DFT results

ZrPtAu [I4mm]
functional: r²SCAN
shear modulus: 69 GPa
Young's modulus: 182 GPa

CaF$_{4}$S$_{2}$Y$_{2}$ [No. 139]
functional: HSE06
calculated least direct gap: 2.70 eV

yttrium zirconium nitride (Y$_{7}$Zr$_{8}$N$_{16}$) [No. 166], (0001)-oriented surface
functional: PBEsol
work function: 6.56 eV

intermetallic Y$_{2}$MgNi$_{2}$ [No. 127], (110)-oriented surface
functional: RPBE
remark: on (110), nearest to Ni
barrier to splitting gaseous N2 in RPBE: 0.18 eV

Co4PtGe [Amm2]
functional: r²SCAN
magnetic moment: 1.19 μB per atom

Na3CuAg2As2 [C2/m], neutral Ag vacancy
functional: r²SCAN
change of the net moment by a vacancy: 0.00 μB

lithium zirconium platinum nitride (LiZr$_{3}$Pt$_{2}$N) [No. 227]
functional: r²SCAN
formation energy: -1.21 eV per atom

Ca$_{2}$F$_{2}$MgSe$_{2}$ [No. 166]
functional: HSE06
calculated band gap: 3.75 eV

Be$_{2}$Br$_{4}$S$_{2}$Si [No. 72], Al on the Si site (AlSi)
functional: the study of a defect (r2SCAN+rVV10, along one configuration coordinate)
remark: relaxed again to a volume 9% smaller than its try's
room-temperature width of the acceptor's emission band: 0.31 eV
defect's Huang-Rhys factor: 3.9

Co2SnSb [P-6m2]
functional: r²SCAN
density: 8.63 g/cm³
energy above competing phases: 58 meV/atom
cohesive energy: 3.80 eV/atom
states at Fermi level: 0.36 per eV per atom

tantalum silicide (TaSi$_{2}$) [No. 139]
functional: r²SCAN
density: 9.05 g/cm³
cohesive energy: 6.14 eV/atom
states at Fermi level: 0.259 per eV per atom
measured: TaSi2 (P6222): density 9.14 g/cm³ (given as specific gravity)

As$_{2}$Be$_{2}$CdGe$_{5}$Te$_{2}$ [No. 115]
functional: r2SCAN+rVV10
formation energy: -0.20 eV per atom

Br$_{2}$La$_{2}$O$_{7}$Ta$_{2}$ [No. 12]
functional: r²SCAN
volume: 16.7 Å³ per atom

magnesium telluride (MgTe) [No. 205]
functional: r2SCAN+rVV10
bulk modulus: 39 GPa

Li$_{4}$C$_{24}$O$_{15}$N$_{4}$H$_{24}$Te [No. 1]
functional: r2SCAN+D4
formation energy: -0.54 eV per atom

tungsten beryllium silicide (W$_{2}$Be$_{3}$Si) [No. 194]
functional: r²SCAN
magnetic moment: 0.00 μB per atom

WZ AsGa
functional: r2SCAN+rVV10
formation energy: -0.43 eV per atom
measured: AsGa (F-43m): formation enthalpy -17 kcal/mol, or -0.369 eV/atom (298 K)

F$_{2}$N$_{8}$Y$_{6}$Zr$_{3}$ [No. 166], (0001)-oriented surface
functional: r2SCAN+rVV10
surface energy: 0.17 J/m²

α-Na$_{2}$S$_{2}$
functional: r2SCAN+rVV10
magnetic moment: 0.00 μB per atom

PrPt [Pnma], (110) surface
functional: RPA, on RPBE's structures
adsorption energy of CO in the RPA: -0.96 eV

Sn4TeSe3 [Cmc21]
functional: r2SCAN+rVV10
density: 6.07 g/cm³
energy above competing phases: 15 meV/atom
cohesive energy: 3.45 eV/atom

intermetallic Mg$_{3}$In$_{4}$Ga [No. 139], (116)-oriented surface
functional: r²SCAN
work function: 3.92 eV

gadolinium bismuth oxide (Gd$_{3}$BiO$_{6}$) [No. 164]
functional: HSE06
calculated band gap: 3.48 eV

CuZn2GaTe4 [Pmn21]
functional: HSE06
calculated band gap: 1.75 eV